DFT results

Calculations on B migration by the interstitial mechanism in monoclinic HfO2 (P21/c) (path: the lowest for long-range travel along one line, charge +3) with r2SCAN (remark: a rival form or path lies close; not checked against measurements) yield a diffusion barrier at -1.5% volume change under isotropic (hydrostatic) strain of 0.433 eV, a diffusion barrier at +1.5% volume change under isotropic (hydrostatic) strain of 0.664 eV, a migration barrier E_m (ε_biaxial = -2%, (001) plane) of 0.760 eV, a migration barrier E_m (ε_biaxial = +2%, (001) plane) of 0.344 eV, a migration energy at -1% strain under uniaxial stress along [100] of 0.499 eV and a migration energy at +1% strain under uniaxial stress along [100] of 0.588 eV. Calculations on migration of the Hf(Ga)–Va(Ga) pair in wurtzite GaN (No. 186) (path: the lowest for long-range travel within one plane, charge -2) with r2SCAN (remark: a rival form or path lies close; not checked against measurements) yield a diffusion barrier at -1.5% volume change under isotropic (hydrostatic) strain of 2.533 eV, a diffusion barrier at +1.5% volume change under isotropic (hydrostatic) strain of 2.504 eV, a migration barrier E_m (ε_biaxial = -2%, (001) plane) of 2.325 eV, a migration barrier E_m (ε_biaxial = +2%, (001) plane) of 2.699 eV, a lowest migration barrier over all orientations with uniaxial stress along [100] giving -1% strain of 2.375 eV and a lowest migration barrier over all orientations with uniaxial stress along [100] giving +1% strain of 2.504 eV. Calculations on Sn migration by the interstitial mechanism in hexagonal La2O3 (P-3m1) (path: the lowest for long-range travel within one plane, charge +4) with r2SCAN (remark: a rival form or path lies close; not checked against measurements) yield a diffusion barrier at -1.5% volume change under isotropic (hydrostatic) strain of 1.653 eV, a diffusion barrier at +1.5% volume change under isotropic (hydrostatic) strain of 1.453 eV, a migration barrier E_m (ε_biaxial = -2%, (001) plane) of 1.604 eV, a lowest migration barrier over all orientations with uniaxial stress along [100] giving -1% strain of 1.522 eV and a lowest migration barrier over all orientations with uniaxial stress along [100] giving +1% strain of 1.506 eV. Calculations on migration of the Ag interstitial in α-Al2O3 (path: the lowest for long-range travel, charge +2) with r2SCAN (remark: a rival form or path lies close; the supercell may bias an open shell's anisotropy; not checked against measurements) yield a diffusion barrier at -1.5% volume change under isotropic (hydrostatic) strain of 2.241 eV, a diffusion barrier at +1.5% volume change under isotropic (hydrostatic) strain of 2.005 eV, a migration barrier E_m (ε_biaxial = -2%, (001) plane) of 2.088 eV, a migration barrier E_m (ε_biaxial = +2%, (001) plane) of 2.104 eV, a lowest migration barrier over all orientations with uniaxial stress along [100] giving -1% strain of 2.104 eV and a lowest migration barrier over all orientations with uniaxial stress along [100] giving +1% strain of 2.137 eV. Calculations on Cu migration by the interstitial mechanism in monoclinic ZrO2 (P21/c) (path: the lowest for long-range travel within one plane, charge +1) with r2SCAN (remark: not checked against measurements) yield a diffusion barrier at -1.5% volume change under isotropic (hydrostatic) strain of 1.833 eV, a diffusion barrier at +1.5% volume change under isotropic (hydrostatic) strain of 1.608 eV, a migration barrier E_m (ε_biaxial = -2%, (001) plane) of 1.912 eV, a migration barrier E_m (ε_biaxial = +2%, (001) plane) of 1.527 eV, a migration energy at -1% strain under uniaxial stress along [100] of 1.756 eV and a migration energy at +1% strain under uniaxial stress along [100] of 1.692 eV. Calculations on migration of the W interstitial in zinc-blende SiC (path: the lowest for long-range travel, charge +1) with r2SCAN (remark: not checked against measurements) yield a diffusion barrier at -1.5% volume change under isotropic (hydrostatic) strain of 1.335 eV, a diffusion barrier at +1.5% volume change under isotropic (hydrostatic) strain of 1.444 eV, a migration energy at -2% biaxial strain in the (001) plane for the most favorable orientation of 1.334 eV, a migration energy at +2% biaxial strain in the (001) plane for the most favorable orientation of 1.512 eV, a lowest migration barrier over all orientations with uniaxial stress along [110] giving -1% strain of 1.445 eV and a lowest migration barrier over all orientations with uniaxial stress along [110] giving +1% strain of 1.404 eV.